Computed values

AuSn₃Y₂ in Fmmm by r2SCAN meta-GGA -> mean net atomic charge of Y from Bader analysis 1.63 e, mean net atomic charge of Au from Bader analysis -1.26 e, mean net atomic charge of Sn from Bader analysis -0.66 e
Al₄Ni₁₅Sc in P4/mmm by r2SCAN meta-GGA -> mean net atomic charge of Sc from Bader analysis 1.49 e, mean net atomic charge of Ni from Bader analysis -0.64 e, mean net atomic charge of Al from Bader analysis 2.03 e
ullmannite-type BiIrSe by r2SCAN meta-GGA -> mean net atomic charge of Bi from Bader analysis 0.71 e, mean net atomic charge of Ir from Bader analysis -0.31 e, mean net atomic charge of Se from Bader analysis -0.40 e
InHf5S8 in C2/m by r2SCAN meta-GGA -> mean net atomic charge of In from Bader analysis 0.66 e, mean net atomic charge of Hf from Bader analysis 1.96 e, mean net atomic charge of S from Bader analysis -1.31 e
Cl₇CsPu₂ in Cmmm by r²SCAN+U -> mean net atomic charge of Cs from Bader analysis 0.92 e, mean net atomic charge of Pu from Bader analysis 2.09 e, mean net atomic charge of Cl from Bader analysis -0.73 e
Ru₅TaZr₄ in P4/mmm by r2SCAN meta-GGA -> mean net atomic charge of Zr from Bader analysis 1.54 e, mean net atomic charge of Ta from Bader analysis 1.23 e, mean net atomic charge of Ru from Bader analysis -1.48 e
GdTl in P4/mmm by r2SCAN meta-GGA -> mean net atomic charge of Gd from Bader analysis 1.20 e, mean net atomic charge of Tl from Bader analysis -1.20 e
K2BiNpO6 in Fm-3m by r2SCAN meta-GGA -> mean net atomic charge of K from Bader analysis 0.87 e, mean net atomic charge of Bi from Bader analysis 2.06 e, mean net atomic charge of Np from Bader analysis 2.90 e, mean net atomic charge of O from Bader analysis -1.12 e
B₂Hf₂Ru₅V in P4/mbm by r2SCAN meta-GGA -> mean net atomic charge of Hf from Bader analysis 1.74 e, mean net atomic charge of V from Bader analysis 1.13 e, mean net atomic charge of Ru from Bader analysis -0.77 e, mean net atomic charge of B from Bader analysis -0.37 e
AuCaGe₂Pd in I4̄m2 by r2SCAN meta-GGA -> mean net atomic charge of Ca from Bader analysis 1.45 e, mean net atomic charge of Pd from Bader analysis -0.53 e, mean net atomic charge of Au from Bader analysis -0.77 e, mean net atomic charge of Ge from Bader analysis -0.07 e
Ca₃GaN₃ in Cmcm by r2SCAN meta-GGA -> mean net atomic charge of Ca from Bader analysis 1.44 e, mean net atomic charge of Ga from Bader analysis 1.10 e, mean net atomic charge of N from Bader analysis -1.81 e
AlHfRh₂ in I4/mmm by r2SCAN meta-GGA -> mean net atomic charge of Rh from Bader analysis -1.63 e, mean net atomic charge of Hf from Bader analysis 1.73 e, mean net atomic charge of Al from Bader analysis 1.54 e